{"formula": "Ti3HfCN3", "sg": "#160", "case": "Bi incorporated on the Hf sublattice (BiHf), 1 in 4", "xc": "PBE", "density of states within about 0.4 eV of the Fermi level [states/eV per atom]": 0.359}